PBEsol on HSE06 geometries predicts that a substitutional Ge impurity adjacent to a substitutional Mg impurity in cubic diamond (carbon) (charge state -1, total spin 1/2, point group approx. Cs) has a net spin magnetization summed over all C sites of 0.96 electrons, a net spin magnetization summed over all Ge sites of 0.01 electrons and a net spin magnetization summed over all Mg sites of 0.02 electrons.
PBEsol on HSE06 geometries gives C on Ge's site next to interstitial H in diamond-cubic Ge (space group Fd-3m) (at the measured lattice, charge 0, spin 1/2, about C3v symmetry) a net spin magnetization summed over all C sites of 0.05 electrons, a net spin magnetization summed over all Ge sites of 0.84 electrons and a net spin magnetization summed over all H sites of 0.11 electrons.